First-principles data

Compound & Symmetry & System & Method & Remark & Substitutional energy [eV] \\
\hline
NbNi14Zn & P4/mmm & Ru substituting for Ni (site 4 of 5), 1 in 28 & DFT-PBEsol & - & 0.72 \\
bcc tantalum metal & - & point defect Pd$_{\mathrm{Ta}}$, sublattice concentration 1/32 & DFT-PBEsol & doubtful & -0.66 \\
B2 VRu & Pm-3m & point defect Ni$_{\mathrm{V}}$, sublattice concentration 1/16 & rMS-RPBEl & doubtful: it includes the strain energy of another functional's geometry & -0.35 \\
iron disilicide & P4/mmm & point defect Ga$_{\mathrm{Si}}$, sublattice concentration 1/16 & r²SCAN-L & doubtful: it includes the strain energy of another functional's geometry & -0.01 \\